At the hybrid DFT (HSE06) level, orthorhombic RbNpO2(CO3) [Pmn2_1, No. 31] shows a calculated E_g (direct) of 3.97 eV.
At the hybrid DFT (HSE06) level, triclinic C8H8HoNO9 [P-1, No. 2] (remark: 4f levels left out) shows a calculated E_g (direct) of 3.85 eV.
At the hybrid DFT (HSE06) level, orthorhombic Mg6Ge2Si [Immm, No. 71] shows a calculated E_g (direct) of 0.79 eV and a calculated fundamental gap including spin–orbit effects of 0.47 eV.
At the hybrid DFT (HSE06) level, Ag2CuCdBr6 [P1] shows a calculated E_g (direct) of 1.30 eV.
At the hybrid DFT (HSE06) level, trigonal Ra2CaTe3 [P-3m1, No. 164] shows a calculated E_g (direct) of 2.86 eV, a calculated fundamental gap including spin–orbit effects of 2.05 eV and a calculated direct band gap with SOC of 2.56 eV.
According to hybrid DFT (HSE06), triclinic Pt(PO4)(OH) [P-1, No. 2] has a calculated E_g (direct) of 3.28 eV, a calculated fundamental gap including spin–orbit effects of 3.32 eV and a calculated direct band gap with SOC of 3.32 eV.
According to hybrid DFT (HSE06), monoclinic NaBiB2O5 [C2, No. 5] has a calculated E_g (direct) of 5.48 eV, a calculated fundamental gap including spin–orbit effects of 4.90 eV and a calculated direct band gap with SOC of 4.93 eV.
According to hybrid DFT (HSE06), monoclinic K2FeO3 [C2/c, No. 15] has a calculated E_g (direct) of 2.25 eV.